We ran r²SCAN on the (010) surface of Zr2S3 in C2/m (16.1 Å film) and found that its surface energy σ is 0.75 J/m^2. We ran SOGGA on Heusler MnRh₂Si and found that its density of states within about 0.4 eV of the Fermi energy is 0.537 states/eV per atom, its spin polarisation near the Fermi level is -7.15 %, its largest local magnetic moment (spin contribution) is 3.590 Bohr magnetons, its E_MAE (easy axis > 0) is 0.000 meV/atom, its uniaxial magnetocrystalline anisotropy constant Ku (positive for easy axis) is 0.000 MJ/m³ and its element-resolved orbital moment for the most magnetic element is 0.020 Bohr magnetons.